the reaction cyclo[C(CHC)CCHCHCH]* → cyclo[CCCHCHCH]* + CHC* on Al-terminated Ni2Al3(10-11) / rev-vdW-DF2 (remark: not checked against measurements) / ΔE_rxn (species adsorbed separately): 0.14 eV
β-Si3N4(0001) surface with 6.0 NH2/nm² and 6.0 NH/nm², reaction N-SiHCl2* + NH2 → N-SiCl2(NH2)* + H (ligand's substitution by a radical; following N-H* + SiHCl3 → N-SiHCl2* + HCl; the grafted Si is bonded to one NH of the surface), periodic surface cell, 1.50 nm² / r2SCAN+rVV10 (remark: not checked against measurements) / E(separated products) − E(separated reactants): -0.78 eV
the reaction CHCHCH* → C2H2* + CH* on Pt(111) / optB88-vdW//rev-vdW-DF2 (remark: not checked against measurements) / ΔE_rxn (species adsorbed separately): -0.41 eV
reaction Al(N(CH3)2)3I* → Al(N(CH3)2)2I* + N(CH3)2* on Al/Cu-terminated η2-CuAl(001) (axes b < c < a) / rev-vdW-DF2 (remark: this method puts whole depositions too far uphill) / ΔE_rxn (species adsorbed separately): -0.32 eV
surface site with coordination number 5 on α-AlF3(01-12), ligand transfer F* + BCl3 → Cl* + BFCl2, which hands Cl to a top Al atom (originally bonded to 5 F; already with 1 Cl in place of as many F), 1.92 nm^2 surface supercell / r2SCAN+rVV10 (remark: not checked against measurements; other bonds change too; the ligand ends on another atom) / energy of reaction between the separated reactants and the separated products: -0.26 eV
breakdown of CCHCHCCHC already adsorbed on Al/Ru-terminated RuAl(110) into CCHCHC* and CHC* / RPBE//rev-vdW-DF2 (remark: not checked against measurements) / ΔE_rxn (species adsorbed separately): -0.12 eV
dissociation of adsorbed SiH2Br2 to adsorbed SiHBr2 and H on Sc/Si-terminated ScSi(010) (unit cell with c < a < b) / RPBE//rev-vdW-DF2 (remark: not checked against measurements; an adsorbate has partly split) / ΔE_rxn (species adsorbed separately): 0.46 eV
reaction N2H4* → 2 NH2* on Ru(10-15) precovered with 2.2 tmm per nm², 1.35 nm² cell, tmm: trimethylenemethane / RPBE//rev-vdW-DF2 (remark: not checked against measurements; the layer rearranges into a lower form than its reference; the layer has a lower arrangement that the search missed; the search may have missed a lower arrangement of the layer) / ΔE_rxn (species adsorbed separately): -3.02 eV
elementary step SiH3Cl* → SiH2Cl* + H* on RuSi(110) (CsCl structure, Ru/Si termination) precovered with 14.4 Si nm⁻², cell cross-section 0.97 nm^2 / rev-vdW-DF2 (remark: not checked against measurements; the surface itself rearranges) / ΔE_rxn (species adsorbed separately): -0.41 eV
breakdown of CF3C(O)CCO already adsorbed on rhodium (100) into CC(CF3)O* and CO* / r2SCAN+rVV10//rev-vdW-DF2 (remark: not checked against measurements) / ΔE_rxn (species adsorbed separately): -0.74 eV
the reaction SiH3Cl* → SiH3* + Cl* on Ni/Si-terminated NiSi(111) precovered with 6.9 Cl per nm², 1.16 nm² cell / RPBE//rev-vdW-DF2 (remark: not checked against measurements; the layer rearranges into a higher form than its reference, and a lower one may exist) / ΔE_rxn (species adsorbed separately): 0.59 eV
Ir(cyclo[CCH2CH2CHCHCH2CH2CH])(ethylcyclopentadienyl)* → Ir(ethylcyclopentadienyl)* + cyclo[CCH2CH2CHCHCH2CH2CH]* on the Ir(100) surface / optB88-vdW//rev-vdW-DF2 (remark: this method puts whole depositions too far uphill; an adsorbate's ring lies on the surface, and has nearly left its metal) / ΔE_rxn (species adsorbed separately): -0.27 eV
SiH2I2(ads) → SiH2I(ads) + I(ads) on Si-terminated CoSi2(111), iPr-amd-precovered at 1.3 nm⁻², 1.49 nm² cell, iPr-amd: N,N'-diisopropylacetamidinate / r2SCAN+rVV10//rev-vdW-DF2 (remark: not checked against measurements) / ΔE_rxn (species adsorbed separately): -1.78 eV
clean copper (111) surface, reaction Cu(acac)2 → Cu(acac)* + acac* (dissociative adsorption), periodic surface cell, 0.88 nm² / r2SCAN+rVV10 (remark: not checked against measurements) / energy change on going from the separated reactants to the product: -2.29 eV
the reaction iPr-dad* → CH3CH(CH3)NCHCH* + CH3CH(CH3)N* on Al-terminated NiAl(100), iPr-dad: 1,4-diisopropyl-1,4-diazabutadiene / r2SCAN+rVV10//rev-vdW-DF2 (remark: not checked against measurements) / ΔE_rxn (species adsorbed separately): -0.75 eV
(110) surface of tungsten carrying 0.9 Cl per nm² on the terrace, etch step *WCl2 + *Cl → WCl3(g) (the W is an adatom, and takes Cl from the terrace), 1.13 nm^2 surface supercell / RPBE//r2SCAN+rVV10 (remark: not checked against measurements; the open-shell product is less sure) / reaction energy to the separated products: 4.82 eV / desorption energy of the volatile product: 4.19 eV
pristine (110) facet of rutile-phase SnO2, etch step *OH + *OH → *O + H2O(g) (H2O forming from OH and a neighbouring OH; once the site has reacted with 2 HCl), supercell cross-section 1.29 nm² / rev-vdW-DF2//r2SCAN+rVV10 (remark: not checked against measurements; sensitive to the slab's thickness; the initial surface may have a lower form) / reaction energy to separated products: 3.20 eV / energy of reaction to the adsorbed products, before desorption: 1.45 eV
H-terminated Ge(111) with one H per top-layer Ge atom, etch step (*Ge)GeF3 + H(g) → *Ge• + GeHF3(g) (H• breaking the last Ge-Ge back bond), 1.25 nm^2 surface supercell / HSE06-D3(BJ)//r2SCAN+rVV10 (remark: not checked against measurements) / energy of reaction between the separated reactants and the separated products: -0.61 eV / energy of the adsorbed product state with respect to the separated reactants: -0.94 eV / desorption energy of the volatile product: 0.33 eV
Si0.5Ge0.5(100)-(2×1) with one F per dimer atom, etch step H(g) → H (on its neighbour Si), with the surface's Ge-Si parted (the first reaction of H• near the Ge-Si back bond of (*Si)2GeF2; once the site has reacted with 1 F2), near the site: one Si atom starts bonded to Si at 2.35, Ge at 2.39, Ge at 2.39, Ge at 2.40 Å, 1.22 nm² cell / rev-vdW-DF2//r2SCAN+rVV10 (remark: not checked against measurements; one random arrangement of the alloy) / energy change from the separated reactants to the product: -1.22 eV
surface reaction MoCl5_ads → MoCl4_ads + Cl_ads on Mo(321) with 7.2 × 10¹⁴ cm⁻² of preadsorbed Cl, cell cross-section 1.11 nm^2 / r2SCAN+rVV10//rev-vdW-DF2 (remark: this method puts whole depositions too far uphill; the layer rearranges into a higher form than its reference, and a lower one may exist; an adsorbed state may be short-lived; it may split as it lands) / ΔE_rxn (species adsorbed separately): -2.11 eV
H-covered InN(0001), reaction H* + H* → H2(g) (recombinative desorption) at two neighbouring top atoms (In-H and In-H), H on three top atoms in four, 1.30 nm² cell / rev-vdW-DF2//r2SCAN+rVV10 (remark: not checked against measurements; its electronic state is in doubt) / reaction energy, final state = products on the surface before desorption: 0.42 eV / desorption energy of the gas-phase product: 0.04 eV
AlN(0001) with 3/4 ML F, relative to top-layer Al, etch step *AlF + HCl(g) → *AlF-Cl + H (on 1 N), where Cl is shared with Al (HCl splitting its H-Cl bond), at a site with one Al that starts bonded to F at 1.67, N at 1.91, N at 1.93 and N at 1.93 Å, 1.00 nm² cell / RPBE//r2SCAN+rVV10 (remark: not checked against measurements; other bonds change too; the polar slab has an unscreened field; the product isn't quite the equation's) / E_rxn (product minus isolated reactants): 0.31 eV
reaction Ti(CH3)Cp2* → TiCp2* + CH3* on Si/Ti-terminated Ti5Si3(0001) / r2SCAN+rVV10//rev-vdW-DF2 (remark: this method puts whole depositions too far uphill; run without spin, with rev-vdW-DF2's change with spin added; the program warned about an electronic state; an adsorbate's ring lies on the surface, and has nearly left its metal) / ΔE_rxn (species adsorbed separately): -0.93 eV
α-cristobalite SiO2(101) with 4.9 single silanols per nm², reaction O-VO(OiPr)2* + O → O-VO(OiPr)(OCMe2)* + OH (hydrogen abstraction by a radical; following O-H* + VO(OiPr)3 → O-VO(OiPr)2* + iPrOH; the grafted V is bonded to one O of the surface), 1.63 nm² cell / rev-vdW-DF2//r2SCAN+rVV10 (remark: not checked against measurements) / E(separated products) − E(separated reactants): -1.15 eV